At the DLPNO-CCSD(T)/CBS//B3LYP-D4 plus ωB97M-V/SMD solvation level, the aqueous cleavage of the Ge-O bond of Ge(OH)3-OSiH3 (a cluster model of SiGe's oxide) by OH⁻ (1 further explicit water, etchant at 1 mol/L, associative path) (remark: this method missed its lab check; with so few waters the barrier may be far off) shows a ΔG‡(25 °C, largest rise from reactants or any earlier minimum) of 42.1 kJ/mol and a log10(k_Eyring/s⁻¹) per bond at 25 °C with 1 mol/L etchant of 5.4. At the PBEsol on HSE06 geometries level, Al on Si's site in ZrSiO4 [I41/amd] (charge +1, spin 1, about C2 symmetry, nucleus: O with 1 Si at 1.63 Å and 2 Zr at 2.15 to 2.28 Å, 2.78 Å from the atom with the most spin, mean of 2 alike) (remark: a lower, rearranged state exists; not a gapped ground state in this method) shows a Fermi contact hyperfine coupling a_iso of ¹⁷O of -1.09 MHz, an anisotropic ¹⁷O hyperfine coupling constant b (A∥ = a + 2b) of -3.08 MHz, a ¹⁷O quadrupole coupling constant of -2.24 MHz and a net unpaired spin inside the atomic Voronoi polyhedron of 0.039 electrons. According to r²SCAN+rVV10, perovskite BaTiO3 with 2 K on the Ba site and 2 Nb on the Ti site in 8 formula units (solid solution modeled by a single SQS, zero applied stress, Cm space group, a ≤ b ≤ c in pseudocubic notation) (remark: not checked against measurements) has a lattice parameter a of 3.992 angstrom, a cell length b of 3.992 angstrom, a c lattice parameter of 4.046 angstrom, a V_cell/Z of 64.47 Å3, an average bond angle at the anions bridging octahedra of 172.9 deg and a largest deviation of α, β or γ from 90° of 0.1 deg. According to DFT-r2SCAN, an O atom (bonded to 4 In; 2.91 Å from the defect) at an O vacancy holding two H (charge +2; as one H on metal and a hydroxyl; the missing O was bonded to 3 In; nearest metals In at 2.2 Å, In at 2.3 Å, In at 2.4 Å, In at 3.2 Å and In at 3.2 Å) in amorphous form of In2O3 (remark: not checked against measurements; a learned potential made the glass; without the cell's charged background, about 0.2 eV higher per unit of positive charge; with the core hole its sign may differ) has an initial-state oxygen 1s core-electron binding energy minus its mean value in the film without defects of 0.41 eV and an initial-state ΔBE(O 1s) vs. the same atom without the defect of 0.14 eV. At the r²SCAN+rVV10 level, polar orthorhombic (Pca21) Hf0.5Zr0.5O2 with Be on 3.12% of the cation sites and compensating vacancies on 1.56% of the O sites ((111) film at 0% biaxial strain, one quasi-random Zr16Hf15BeO63 cell, uniform polarization reversal with the polar and spacer layers swapping roles) (remark: this method missed its lab check; real films switch at far lower fields) shows a theoretical intrinsic coercivity from the steepest slope of the polarization-reversal path, forward of 11.4 MV/cm and an intrinsic coercive field for backward switching, from the steepest slope of the energy path of 11.4 MV/cm. According to r²SCAN+rVV10, Rh_6 supported on CH3-passivated Si(111), every top-layer Si atom capped by a single CH3 (without surface reaction) (remark: this method missed its lab check; an atom lies within the surface; may include a change of the surface itself; the lowest form lies wholly beneath the top layer; the flat form isn't level) has a heaped or upright minus flat-lying energy difference of 0.10 eV. According to DFT-r2SCAN, an O atom (bonded to 4 Zn; 2.94 Å from the defect) at an O vacancy (charge +2; the missing O was bonded to 1 Ga and 2 Zn; nearest metals Zn at 2.3 Å, Zn at 2.6 Å, Ga at 2.9 Å, Zn at 3.1 Å and Zn at 3.1 Å) in amorphous Ga-Zn oxide (Ga:Zn = 1:2) (remark: such values missed their lab check; a learned potential made the glass) has an oxygen-17 quadrupolar coupling C_Q of 1.33 MHz and an EFG asymmetry parameter η of 0.83. At the ωB97M-V//ωB97X-D3(BJ) level, the gas-phase dissociation PtF(acac)⁻ → PtF + acac⁻ (acac: acetylacetonato) (remark: not checked against measurements) shows a reaction energy for dissociation at 0 K of 2.78 eV.